DFT results

With PET-OMAD-S (machine-learned potential), we obtain for the neutral Ir vacancy (site 4 of 4) in V₂Ir₉Cu in P4/mmm (48 atoms per supercell, pure elements as reference) a defect formation energy of 2.28 eV.
Calculations on a neutral Xe interstitial defect in BeAl₂Te₄ in I4̄ (35 atoms per supercell, pure elements as reference) with DFT (PBEsol) yield a defect formation energy of 4.22 eV.
Calculations on a neutral P-on-Al antisite in In₃AlP₃Sb in Cm (32 atoms per supercell, pure elements as reference) with DFT (PBEsol) yield a defect formation energy of 2.07 eV.
With r2SCAN meta-GGA, we obtain for the neutral P vacancy (site 3 of 4) in In₂PAs in P3m1 (48 atoms per supercell, pure elements as reference) a defect formation energy of 2.91 eV.
Calculations on a neutral Al vacancy in AuCu2AlS4 in I-42m (32-atom cell, from the pure elements) with HSE06 hybrid DFT (remark: doubtful: it includes the strain energy of another functional's geometry) yield a defect formation energy of 5.60 eV.
Calculations on the neutral Sr vacancy (site 3 of 4) in Sr₆IrRh in Amm2 (24 atoms per supercell, pure elements as reference) with r2SCAN+D3(BJ)-ATM+SOC (remark: doubtful: it includes the strain energy of another functional's geometry) yield a defect formation energy of 1.47 eV.
Calculations on a neutral Mg-on-Cu antisite in MgCu6O8 in Fm-3m (30-atom cell, from the pure elements) with HSE06 hybrid DFT (remark: doubtful: it includes the strain energy of another functional's geometry) yield a defect formation energy of -3.57 eV.
With DFT (PBEsol), we obtain for a neutral Se-on-Pb antisite (next to 4 Se and 2 Te) in Pb₄Se₃Te in Cmmm (32 atoms per supercell, pure elements as reference) a defect formation energy of 1.98 eV.
Calculations on the neutral Na vacancy in CsNaMg₂Sb₂ in P4mm (24 atoms per supercell, pure elements as reference) with DFT (PBEsol) yield a defect formation energy of 1.32 eV.
With HSE06 hybrid DFT, we obtain for the neutral Pb vacancy (next to 5 Se and 1 Te) in Pb₃SnSe₃Te in Amm2 (32 atoms per supercell, pure elements as reference) (remark: doubtful: it includes the strain energy of another functional's geometry) a defect formation energy of 1.85 eV.
With MACE-MPA-0 (machine-learned potential), we obtain for a neutral Ti-on-Zr antisite (site 1 of 2) in MgZrTiO5 in Cm (48-atom cell, from the pure elements) a defect formation energy of 0.56 eV.
Calculations on a neutral Pb vacancy (site 1 of 2) in PbSnSe2 in P-1 (24-atom cell, from the pure elements) with PET-OMAD-S (machine-learned potential) yield a defect formation energy of 1.11 eV.
With DFT (PBEsol), we obtain for the neutral Zr vacancy (site 2 of 4) in Zr₂B in R3m (zirconium-rich, 24 atoms/cell) a defect formation energy of 4.09 eV.
Calculations on the neutral Ga vacancy (site 1 of 3) in Ga₂AlN₃ in P4̄m2 (48 atoms per supercell, pure elements as reference) with r2SCAN meta-GGA (remark: doubtful: the cell, or its vacuum, may be too small for this result) yield a defect formation energy of 7.12 eV.
With DFT (PBEsol), we obtain for the neutral Ga vacancy (site 1 of 4) in InGa₄P₂Sb₃ in R3m (30 atoms per supercell, pure elements as reference) a defect formation energy of 1.76 eV.
Calculations on a neutral S-on-Hg antisite in BeCdHgS3 in P3m1 (24-atom cell, from the pure elements) with PET-OMat-S+D3(BJ) (machine-learned potential) yield a defect formation energy of 2.15 eV.
Calculations on the neutral Mo vacancy (next to 8 Mo) in VMo₈ in I4/mmm (molybdenum-rich, 27 atoms/cell) with HSE06 hybrid DFT (remark: doubtful: it includes the strain energy of another functional's geometry) yield a defect formation energy of 4.00 eV.
Calculations on the neutral P vacancy (next to 2 Al and 2 In) in In₃Al₂NP₄ in Cm (30 atoms per supercell, pure elements as reference) with PET-OMat-S (machine-learned potential) yield a defect formation energy of 2.44 eV.
With DFT-LDA, we obtain for a neutral Mo-on-Ge antisite (site 3 of 3) in Mo4Ge3Si5 in P4mm (48-atom cell, from the pure elements) (remark: doubtful: it includes the strain energy of another functional's geometry) a defect formation energy of 2.56 eV.
Calculations on a neutral O interstitial in Zn₂In₃AlO₈ in R3̄m (28 atoms per supercell, pure elements as reference) with HSE06 hybrid DFT yield a defect formation energy of 1.89 eV.
Calculations on a neutral Ga-on-Ge antisite in LaIr₂GaGe in P4/nmm (30 atoms per supercell, pure elements as reference) with r2SCAN meta-GGA yield a defect formation energy of 0.14 eV.
With PET-OMat-S (machine-learned potential), we obtain for a neutral Ge-on-Mn antisite (next to 3 Al, 2 Ge and 7 Mn) in Mn₄AlGe in Pmc2₁ (24 atoms per supercell, pure elements as reference) a defect formation energy of 0.54 eV.
Calculations on the neutral Sb vacancy (next to 10 Ti) in Ti₁₀AuSb₅ in C2 (32 atoms per supercell, pure elements as reference) with HSE06 hybrid DFT (remark: doubtful: it includes the strain energy of another functional's geometry) yield a defect formation energy of 4.50 eV.
With DFT (PBEsol), we obtain for a neutral Ti-on-Si antisite (site 2 of 2) in Ti₂Si₂MoC₅ in R3m (40 atoms per supercell, pure elements as reference) a defect formation energy of 0.20 eV.
Calculations on the neutral Te vacancy (site 2 of 6) in TiMoSeTe₃ in P3m1 (36 atoms per supercell, pure elements as reference) with MACE-MPA-0 (machine-learned potential) (remark: doubtful: it includes the strain energy of another functional's geometry) yield a defect formation energy of 0.72 eV.
Calculations on a neutral S vacancy (site 6 of 7) in Mo4S7Te in P3m1 (36-atom cell, from the pure elements) with r2SCAN+rVV10 yield a defect formation energy of 3.43 eV.
Calculations on a neutral H interstitial defect in Zr₄GaSb in P4/mcc (24 atoms per supercell, pure elements as reference) with vdW-DF2 (remark: doubtful: it includes the strain energy of another functional's geometry) yield a defect formation energy of -0.47 eV.
Calculations on the neutral Be vacancy in BeCdSSe in P3m1 (36 atoms per supercell, pure elements as reference) with DFT (PBEsol) yield a defect formation energy of 1.85 eV.
With PET-OMat-S (machine-learned potential), we obtain for a neutral Te-on-Zn antisite (next to 2 S and 2 Te) in Zn₃STe₂ in C222 (24 atoms per supercell, pure elements as reference) a defect formation energy of 2.09 eV.
Calculations on a neutral Sb interstitial in In₂Ga₃AlSb₆ in Pm (24 atoms per supercell, pure elements as reference) with r2SCAN meta-GGA yield a defect formation energy of 3.33 eV.
With HSE06 hybrid DFT, we obtain for the neutral C vacancy (next to 4 Hf and 2 Zr) in Hf₃ZrC₄ in Pm3̄m (32 atoms per supercell, pure elements as reference) (remark: doubtful: it includes the strain energy of another functional's geometry) a defect formation energy of 1.19 eV.
With r2SCAN+D4+SOC, we obtain for a neutral P-on-Al antisite (site 2 of 2) in Ga₆Al₂P₅Sb₃ in R3m (48 atoms per supercell, pure elements as reference) (remark: doubtful: it includes the strain energy of another functional's geometry) a defect formation energy of 2.07 eV.